Q: What does r2SCAN give for RbCrTeO6 (P312)?
A: The hole effective mass in the ab plane is 6.8 m0.

Task: estimate the r2SCAN+rVV10 result for BaCa2ZnSe4 (Cmcm, No. 63).
Answer: effective hole mass along the crystallographic c axis 0.37 m0, m_h* along a 1.6 m0 and hole effective mass along the b axis 1.7 m0

Q: What does r2SCAN+rVV10 give for Ag2CdSnTe3S (Cm, No. 8)?
A: The effective mass of holes at 8° to the a-axis is 0.17 m0, the hole effective mass m_h* at 8° from the (001) normal is 0.83 m0 and the hole effective mass along the b axis is 3.4 m0.

Task: estimate the r2SCAN result for Na2MnNpS4 (P2/m, No. 10).
Answer: hole effective mass along the b axis 0.87 m0 and effective mass of holes in the [101] direction 1.5 m0

Task: estimate the r2SCAN+rVV10 result for Ba2GaSbO (P21/m, No. 11).
Answer: hole effective mass along the b axis 0.33 m0, m_h* (22° from a*) 0.43 m0 and effective mass of holes in a direction inclined at 7° to [10−1] 2.1 m0

Task: estimate the r2SCAN result for ordered Mg0.25Zn0.75O (Pmn21, No. 31).
Answer: m_h* along a 2.2 m0, hole effective mass along the b axis 2.6 m0 and effective hole mass along the crystallographic c axis 3.3 m0

Task: estimate the r2SCAN result for AgGa3As2Se2 (P-4m2).
Answer: hole effective mass in the ab plane 0.60 m0 and effective hole mass along the crystallographic c axis 0.88 m0

Q: What does r2SCAN+rVV10 give for FrK5I6 (C2/m, No. 12)?
A: The effective mass of holes in the [101] direction is 2.0 m0, the hole effective mass along the b axis is 2.9 m0 and the effective mass of holes in the [10−1] direction is 3.6 m0.

Task: estimate the r2SCAN+rVV10 result for SrPbCl4 (I41/amd, No. 141).
Answer: hole effective mass in the ab plane 1.3 m0 and effective hole mass along the crystallographic c axis 5.2 m0

Q: What does r2SCAN+rVV10 give for Cs2HgSeBr6 (I4/mmm, No. 139)?
A: The hole effective mass in the ab plane is 5.9 m0 and the effective hole mass along the crystallographic c axis is 0.30 m0.

Q: What does r2SCAN+rVV10 give for Li2CeBr6 (P-31c)?
A: The hole effective mass in the ab plane is 8.2 m0 and the effective hole mass along the crystallographic c axis is 1.8 m0.

Q: What does r2SCAN give for ZnGaAlF6 (P312)?
A: The hole effective mass in the ab plane is 2.0 m0 and the effective hole mass along the crystallographic c axis is 1.2 m0.

Q: What does r2SCAN give for RaGa2SiS6 (P1)?
A: The effective mass of holes in a direction inclined at 18° to [111] is 1.2 m0, the effective mass of holes in a direction inclined at 9° to [10−1] is 3.6 m0 and the effective mass of holes in a direction inclined at 12° to [1−11] is 4.4 m0.

Task: estimate the r2SCAN result for ordered PbZr0.75Ti0.25O3 (P1, No. 1).
Answer: m_h* (23° from a*) 0.60 m0, effective mass of holes in a direction inclined at 2° to [1−1−1] 1.1 m0 and effective mass of holes in a direction inclined at 29° to [110] 1.2 m0

Q: What does r2SCAN give for CaAgF5 (P-1, No. 2)?
A: The m_h* along a is 19 m0.

Task: estimate the r2SCAN result for Na2MoF8 (P1, No. 1).
Answer: effective mass of holes at 18° to the c-axis 31 m0